Simulation summary

MoO<sub>2</sub>Br adsorbate on Mo(321) | rev-vdW-DF2 (remark: this method missed its lab check on binding energies; some starts fell apart, so it may be short-lived) | harmonic free energy of adsorption at 10 Pa (200 °C) -5.35 eV | harmonic free energy of adsorption at 10 Pa (300 °C) -5.05 eV | harmonic free energy of adsorption at 10 Pa (400 °C) -4.75 eV
α-cristobalite SiO<sub>2</sub>(101) terminated by 4.9 non-geminal single silanol groups per nm², reaction O-AlMe(OiPr)* + H2O + H2O → O-Al(OH)(OiPr)* + CH4 + H2O (co-reactant's ligand exchange; following O-H* + AlMe2(OiPr) → O-AlMe(OiPr)* + CH4; the grafted Al is bonded to one O and one OH of the surface), 1.63 nm² cell | ωB97M-V//r2SCAN+rVV10 (remark: not checked against measurements) | co-adsorption energy of both molecules before reaction (negative if bound) -1.51 eV | reaction energy (from the separated reactants to the separated products) -1.34 eV | reaction energy (from the separated reactants to the separated products, at the best site found) -1.45 eV | reaction energy (from the separated reactants to the adsorbed products, before desorption) -2.06 eV | desorption energy of both gaseous products 0.72 eV
amorphous In-Ga oxide (In:Ga = 1:5), Ga atom (bonded to 5 O; 3.81 Å from the defect) at interstitial H (charge -1; as a hydroxyl; nearest metals Ga at 2.6 Å, Ga at 2.6 Å, Ga at 2.7 Å, Ga at 2.8 Å and Ga at 2.8 Å) | DFT (r2SCAN) (remark: not checked against measurements; a learned potential made the glass; metals trap two of the electrons, and in HSE06 such forms are almost never as stable as charge +1; includes a lasting rearrangement of the glass; without the cell's charged background, about 0.2 eV higher per unit of positive charge; with the core hole its sign may differ) | initial-state Ga 1s binding-energy shift (relative to its element's mean in the defect-free film) 0.15 eV | initial-state Ga 1s binding-energy shift (relative to the same atom without the defect) -0.06 eV
zinc blende AlN co-doped with 4.17% Li and 8.33% Ti on the cation sites, stress-free, one quasi-random Al42Ti4Li2N48 cell | DFT (r2SCAN) (remark: not checked against measurements) | lattice constant a 4.398 Å
the gas-phase ion-pair formation e⁻ + SeMe(NHMe) → SeMe⁻ + NHMe⁺ (rearranged) + e⁻ | B2GP-PLYP-D3(BJ)//ωB97X-D3(BJ) (remark: not checked against measurements) | thermochemical threshold energy at 0 K 6.49 eV
gas-phase reaction H2O + Si(NH2)(OSiH3)3 → NH3 + Si(OH)(OSiH3)3, second reactant: a molecular model of an amino group on oxide; surface modeled: silicon oxynitride | transition-state theory with Eckart tunneling on PBE0-D3(BJ)//ωB97X-D3(BJ) (remark: not checked against measurements) | log10 of the rate constant in cm³ molecule⁻¹ s⁻¹ (100 °C, high-pressure limit) -27.6 | log10 of the rate constant in cm³ molecule⁻¹ s⁻¹ (200 °C, high-pressure limit) -25.0 | log10 of the rate constant in cm³ molecule⁻¹ s⁻¹ (300 °C, high-pressure limit) -23.2 | log10 of the rate constant in cm³ molecule⁻¹ s⁻¹ (400 °C, high-pressure limit) -22.0
monoclinic ZrO<sub>2</sub>, (La<sub>Zr</sub> + H<sub>i</sub>) complex, charge 0, C1 symmetry, local vibrational mode: the highest of 2, mainly a stretch of O-H | DFT (r2SCAN) (remark: the structure may be metastable in r2SCAN) | share of the mode's kinetic energy (on the defect's H) 0.94 | share of the mode's kinetic energy (on an O 0.98 Å from the defect's H) 0.06
antipolar Hf<sub>0.5</sub>Zr<sub>0.5</sub>O<sub>2</sub> (orthorhombic, Pbca, No. 61) with cation-site occupancies of 12.5% La and 6.25% Ce and a compensating O-site vacancy fraction of 3.12%, stress-free, one quasi-random Hf13Zr13La4Ce2O62 cell | r2SCAN+rVV10 (remark: not checked against measurements; the polar phase is strongly distorted; the antipolar phase is strongly distorted) | energy relative to the polar Pca21 phase 4.4 meV per formula unit
the gas-phase abstraction ZrCl4 + H → ZrCl3 + HCl | PW6B95-D3(BJ)//ωB97X-D3(BJ) (remark: the same calculation in ωB97M-V missed its lab check on transition metals' reaction enthalpies) | reaction enthalpy at 298 K 47.2 kJ/mol
the gas-phase reaction TaCl4(NMe2) → TaCl4 + NMe2 | ωB97M-V//PBE0-D3(BJ) (remark: not checked against measurements) | bond dissociation enthalpy at 298 K 296.7 kJ/mol | Gibbs energy of reaction at 298 K and 1 bar 242 kJ/mol | Gibbs energy of reaction at 500 K and 1 bar 205 kJ/mol | Gibbs energy of reaction at 700 K and 1 bar 169 kJ/mol
amorphous HfO2 with 6.7 OH per nm², O atom (bonded to C, and to Hf of the surface) of intact adsorbed benzaldehyde, coverage 0.84 per nm² | r2SCAN ΔSCF on r2SCAN+rVV10 geometries (remark: its lab check passed, but had no case like this; one small patch, and a learned potential made the glass) | core-level O 1s binding energy (from the vacuum level of the adsorbate-free surface, calibrated to one measured line) 537.11 eV | core-level O 1s binding-energy shift (relative to the substrate's own line) 2.76 eV | initial-state part of the O 1s shift (relative to the substrate's own line) 2.14 eV | final-state (screening) part of the O 1s shift (relative to the substrate's own line) 0.62 eV
dissociative electron attachment to gas-phase Zn(O<sub>2</sub>CH)<sub>2</sub> forming O<sub>2</sub>CH⁻ and Zn(O<sub>2</sub>CH) | B2GP-PLYP-D3(BJ)//ωB97X-D3(BJ) (remark: not checked against measurements) | thermochemical threshold energy at 0 K 1.00 eV
solid In(dmap)2Cl, molecular crystal, space group P-1, 2 formula units per primitive cell, hypothetical packing copied from the Ga analogue | PBE0-D4//rev-vdW-DF2 (remark: the same calculation in rev-vdW-DF2 missed its lab check on differences between like compounds) | static sublimation energy (no vibrations) 101.0 kJ/mol | sublimation enthalpy at 298 K (estimated as the static energy minus 2RT) 96.1 kJ/mol | D4 dispersion part of the static sublimation energy 100.2 kJ/mol
NiSi2 (space group Fm-3m), slip by [100] on (001), between atomic planes 1.31 Å apart, under 2% tensile biaxial strain in the plane | DFT (r2SCAN) | slip vector length 5.494 Å
non-crystalline HfF<sub>4</sub>, reaction HfI3* + F* → Hf vacancy + HfFI3(g) at a top Hf atom (originally bonded to 6 F), 1.39 nm² cell | HSE06-D3(BJ)//r2SCAN+rVV10 (remark: not checked against measurements; a state may be metastable; one site of one small amorphous model) | desorption energy of the etch product 2.56 eV
SiH<sub>3</sub>N(CH<sub>3</sub>)<sub>2</sub>(ads) → N(CH<sub>3</sub>)<sub>2</sub>(ads) + SiH<sub>3</sub>(ads) on CoSi<sub>2</sub>(111) with Si termination | harmonic transition-state theory on optB88-vdW//rev-vdW-DF2 (remark: the same calculation in rev-vdW-DF2 missed its lab check on barriers; the surface itself rearranges; only an estimate, as no saddle converged) | log10 of the forward rate constant in s⁻¹ (200 °C) 5.5 | log10 of the forward rate constant in s⁻¹ (300 °C) 6.8 | log10 of the forward rate constant in s⁻¹ (400 °C) 7.7 | log10 of the backward rate constant in s⁻¹ (300 °C, per site at unit coverages) 2.9 | log10 of the reaction probability per collision from the gas (300 °C) -3.0
amorphous In-Ga-Zn oxide (In:Ga:Zn = 1:3:2), O atom (bonded to 2 Ga and 1 Zn; 3.62 Å from the defect) at interstitial H (charge +1; as a hydroxyl; nearest metals Zn at 2.4 Å, Zn at 2.5 Å, Ga at 2.6 Å, Zn at 2.7 Å and In at 2.7 Å) | HSE06 on r2SCAN geometries (remark: such values missed their lab check; a learned potential made the glass; the sign means little, as η is near 1) | quadrupole coupling C_Q of ¹⁷O -2.65 MHz
dissociative attachment of a free electron to an isolated IrH molecule to form Ir⁻ and H | CCSD(T)//ωB97X-D3(BJ) (remark: not checked against measurements) | thermochemical threshold energy at 0 K 1.40 eV
Ni(CH2CHCH) adsorbed on Ni-terminated δ-Ni2Si(100) (axes b < a < c) | rev-vdW-DF2 | longest C-H bond length within the adsorbate 1.14 Å | C-C bond length within the adsorbate 1.43 Å
solid In(C7H13N2)(Me)2 (C7H13N2 has SMILES CN=C(C)C=C(C)[N-]C), molecular crystal, space group P21212, hypothetical packing copied from the Al analogue | rev-vdW-DF2 (remark: this method missed its lab check on differences between like compounds; the real compound may be bridged, and far less volatile; this functional's sublimation energies depend on the pseudopotentials) | static sublimation energy (no vibrations) 100.5 kJ/mol | sublimation enthalpy at 298 K 93.9 kJ/mol | energy to separate the crystal into unrelaxed molecules 103.3 kJ/mol | energy change of a free molecule on relaxing from its shape in the crystal -2.8 kJ/mol
a-Al<sub>2</sub>O<sub>3</sub> (F coverage: 7.2 nm⁻²), reaction [C6H7N]* + MoO2Cl2 → [C6H7N]·MoO2Cl2 at a full inhibitor layer of aniline (bound by aniline → aniline*; 0.9 per nm²), 1.11 nm² cell, gas at 10 Pa | transition-state theory on r2SCAN+rVV10 (remark: not checked against measurements; one patch of a glass that a learned potential made; the slab has a lower form; with estimated vibrations) | Arrhenius activation energy of the reaction from the adsorbed state (400 °C) 1.51 eV | log10 of the prefactor of the reaction from the adsorbed state in s⁻¹ (400 °C) 13.2 | log10 of the rate constant of the reaction from the adsorbed state in s⁻¹ (400 °C) 1.9 | log10 of the reverse rate constant in s⁻¹ (400 °C) 12.7 | Arrhenius activation energy of desorption of the gaseous product (400 °C) 0.92 eV | log10 of the prefactor of desorption of the gaseous product in s⁻¹ (400 °C) 18.3
the aqueous equilibrium [Cu(H2O)6]²⁺ + C7H5O2⁻ ⇌ [Cu(C7H5O2)(H2O)5]⁺ + H2O, ligand, in any protonation state: benzoate | ωB97M-V/C-PCM//B3LYP-D4 with no outer waters (remark: the same calculation in ωB97M-V/SMD missed its lab check) | log10 of the binding constant at 25 °C 14.4
SiN:H (amorphous, H content 20 at.%, model Si<sub>44</sub>N<sub>62</sub>H<sub>26</sub>), reaction Si-H + H2 → Si-H + H2 of one molecule with one Si-H bond, at the bond with the lowest transition state found | r2SCAN+rVV10 (remark: barely checked against measurements; the glass is a bond-switching model; probably about 0.2 eV too low, to judge by coupled cluster on molecules) | activation barrier (from the molecule's lowest state beside the bond) 1.86 eV
single Sc adatom on a free-standing pristine 1H-NbS<sub>2</sub> monolayer, where it lands | rev-vdW-DF2 | Bader charge of Sc 1.60 e | Hirshfeld moment of Sc 0.00 μB | net spin moment 0 μB | shortest Sc-S distance 2.33 Å | shortest Sc-Nb distance 3.31 Å